Calculations on monoclinic O3Y2 (biaxial ε∥ = +3%, (010) plane) with HSE06 yield a computed minimum direct band gap of 5.682 eV. In experiments on unstrained O3Y2 (Ia-3), the band gap is 5.6 eV (approximate).
Calculations on Hf3O18Y4Zr3 (Cm) with DD-r²SCANH yield a computed minimum direct band gap of 5.331 eV.
With HSE06, we obtain for BiH56I9N4Si24 (P-1) a computed minimum direct band gap of 3.038 eV.
Calculations on Ni3O7Zn (R-3) (biaxial ε∥ = +1%, (0001) plane) with HSE06 yield a computed minimum direct band gap of 2.599 eV, a strain energy of 2.329 meV atom⁻¹ and a half-trace of the in-plane stress tensor (compression negative) of 3.780 GPa.